Calculated properties

When Ta2W3S10 (Cm, #8) is calculated with PET-MAD-S 1.6 (machine-learned potential) (remark: doubtful: it includes the strain energy of another functional's geometry), the formation energy from the elements is -1.06 eV per atom.
We ran DFT-r2SCAN on Ga on a lattice site in hcp elemental iron (1 in 36) and found that its lattice constant a is 2.539 angstrom, its cell parameter along the c axis is 4.387 angstrom and its volume change per atom is 24.18 %.
When N on the O site (next to 6 Sr) in Sr3CaO4 (Pm-3m, #221) (1 in 16) is calculated with DFT-r2SCAN, the net spin magnetic moment per cell is 1 μ_B.
When Zn substituting for Si in HfFeNiSi2 (I-4m2) (1 in 10) is calculated with DFT-r2SCAN, the lattice constant a is 3.730 angstrom, the cell parameter along the c axis is 9.603 angstrom, the average distance from the dopant site to its 5 nearest neighbors is 2.329 angstrom and the volume change per atom is 0.784 %.